Computed values

Q: What does LAK on r2SCAN geometries give for an O atom (bonded to 1 In and 2 Ga; 2.71 Å from the defect) at an O vacancy holding one H (charge +1; as H on metal; the missing O was bonded to 1 In, 1 Ga and 2 Zn; nearest metals Zn at 1.6 Å, In at 2.2 Å, Zn at 2.6 Å, Ga at 3.1 Å and In at 3.4 Å) in a-InGaZnO4 obtained at a quenching rate of 270 K ps⁻¹ (remark: such values missed their lab check; a learned potential made the glass; includes a lasting rearrangement of the glass)?
A: The ¹⁷O C_Q is 4.70 MHz.